Simulation summary

1. tetragonal In₅GaBi₆ (P4̄m2, tetragonal), biaxial ε∥ = -1.5%, (100) plane: PET-OMAD-S (machine-learned potential) E_strain 1.468 meV/atom, average in-plane stress (σxx + σyy)/2 (tensile > 0) -0.532 GPa
2. CuAlCl4 (P2/m), +1.2% uniaxial strain along [100]: r²SCAN (remark: doubtful: it includes the strain energy of another functional's geometry) E_strain -1.128 meV/atom
3. tetragonal GeSi₃ (P4̄m2, tetragonal), biaxial ε∥ = +2.4%, (100) plane: PET-OMAD-S (machine-learned potential) E_strain 12.58 meV/atom, average in-plane stress (σxx + σyy)/2 (tensile > 0) 3.993 GPa
4. monoclinic In₂GeSiO₇ (Cm, monoclinic), biaxial ε∥ = +0.8%, (100) plane: PBEsol E_strain 0.761 meV/atom, average in-plane stress (σxx + σyy)/2 (tensile > 0) 1.434 GPa
5. cubic perovskite cesium lead bromide, -1.6% [111] uniaxial strain: PBEsol E_strain 0.410 meV/atom, σ (uniaxial, tension positive) -0.182 GPa
6. trigonal Ga₇AlP₈ (P3m1, trigonal), biaxial ε∥ = -1%, (0001) plane: PET-MAD-S 1.6+D3(BJ) (machine-learned potential) E_strain 2.524 meV/atom, average in-plane stress (σxx + σyy)/2 (tensile > 0) -2.054 GPa
7. hcp Ir (P63/mmc), -1.5% biaxial strain in the (11-20) plane: MEAM (force field) E_strain 15.55 meV/atom, average in-plane stress (σxx + σyy)/2 (tensile > 0) -11.90 GPa
8. orthorhombic InGa₂AlSb₄ (Pmm2, orthorhombic), biaxially strained by -2.25% in the (100) plane, cell otherwise fixed: SevenNet-0 (machine-learned potential) E_strain 9.937 meV/atom, average in-plane stress (σxx + σyy)/2 (tensile > 0) -2.344 GPa
9. GeBiInTe₄, 2D form, -1% equibiaxial in-plane strain: SevenNet-l3i5 (machine-learned potential) E_strain 1.185 meV/atom, average in-plane stress σ2D (+ tensile, − compressive) -0.830 N/m
10. rhombohedral AlIn₂GaO₆ (R3, rhombohedral), biaxial ε∥ = -4.5%, (0001) plane: PBE E_strain 57.72 meV/atom, average in-plane stress (σxx + σyy)/2 (tensile > 0) -19.04 GPa
11. hexagonal LiGaGe (P6₃mc, hexagonal), biaxial ε∥ = -1%, (0001) plane: PBEsol E_strain 1.792 meV/atom, average in-plane stress (σxx + σyy)/2 (tensile > 0) -1.676 GPa
12. orthorhombic KNbO₃ (potassium niobate) (Amm2, orthorhombic), biaxially strained by -2.25% in the (100) plane, cell otherwise fixed: PBEsol E_strain 15.26 meV/atom, average in-plane stress (σxx + σyy)/2 (tensile > 0) -8.698 GPa
13. trigonal In₆N₅P (P3m1, trigonal), biaxial ε∥ = -0.8%, (0001) plane: PET-OMAD-S (machine-learned potential) E_strain 1.380 meV/atom, average in-plane stress (σxx + σyy)/2 (tensile > 0) -1.649 GPa
14. tetragonal Ti₂Pt₂SiGe (P4̄m2, tetragonal), -2.4% [100] uniaxial strain: PBEsol E_strain 5.720 meV/atom, σ (uniaxial, tension positive) -4.383 GPa
15. orthorhombic platinum monogermanide, applied [001]–[100] shear of +1.2%: PET-OMAD-S (machine-learned potential) E_strain 0.530 meV/atom, shearing stress 0.898 GPa
16. trigonal Sn₂GeSe₃ (P3̄m1, trigonal), biaxially strained by -2.25% in the (0001) plane, cell otherwise fixed: rev-vdW-DF2 E_strain 10.18 meV/atom, average in-plane stress (σxx + σyy)/2 (tensile > 0) -2.856 GPa